Computed values

According to PBEsol, monoclinic Sn2CoCr in P2/m, monoclinic has a ⟨d⟩ from the Cr site to its 10 NNs of 2.651 Å.